{"compound": "Ag2CdSiSe2S2", "space_group": "Pc", "method": "AM05", "remark": "doubtful: it includes the strain energy of another functional's geometry", "ΔE_mix vs. Pmn21 Ag2CdSiS4 and Pmn21 Ag2CdSiSe4 [meV atom⁻¹]": 1.497}